Computed values

compound & symmetry & system & method & remark & result & observed \\
\hline
Ga₃Zn₄CuY₂ & P4̄m2, tetragonal & -2% biaxial strain parallel to (100) & HSE06 hybrid DFT & - & energy relative to the unstrained cell 8.467 meV/atom; mean in-plane stress, positive in tension -3.694 GPa & - \\
Ni₄PtCo₃ & Cm, monoclinic & - & HSE06 hybrid DFT & - & net moment 1.19 μB/atom & - \\
Sn₃Pd₄Hf & R3̄m, rhombohedral & - & DFT (PBEsol) & - & density of states within about 0.2 eV of the Fermi level 0.436 states/eV per atom & - \\
AlGeP & P3m1, trigonal & - & HSE06 hybrid DFT & doubtful: it includes the strain energy of another functional's geometry & energy of formation -0.42 eV/atom & - \\
Pt₂RhFe₅ & I4/mmm, tetragonal & - & MS-PBEl & doubtful: it includes the strain energy of another functional's geometry & energy of formation -0.16 eV/atom & - \\
Al2ZnSnN4 & Pm & - & DFT (PBEsol) & - & volume 11.9 Å³/atom & - \\
SnZn₃CdO₆ & R3m, rhombohedral & - & evGW0@r²SCAN & - & calculated band gap 1.28 eV & - \\
Pb₃Sb₂O₈ & C2/m, monoclinic & - & r²SCAN+rVV10 & - & lattice constant a 10.99 Å; lattice constant b 6.464 Å; lattice constant c 7.973 Å; density 7.943 g/cm³; mean distance to the nearest neighbour 2.028 Å; β of the conventional cell 132.9 ° & Pb3Sb2O8 (phase not stated): density = 6.58 g/cm³ (293 K) \\
SnIr & Pm3̄m, cubic & - & RPA@r²SCAN & - & energy relative to the P63/mmc structure 326.2 meV/atom & - \\
Ag2CdZn3Ga2S8 & P1 & +1.5% uniaxial strain along [010] & HSE06 hybrid DFT & - & calculated smallest direct gap 2.691 eV & - \\
RbYIn2I6 & R3 & - & r2SCAN meta-GGA & - & hole mass (harmonic mean over directions) 0.800 m_e & - \\
GaZn₃Ag₄Ca₂ & P4̄m2, tetragonal & - & r2SCAN meta-GGA & - & energy of formation -0.22 eV/atom & - \\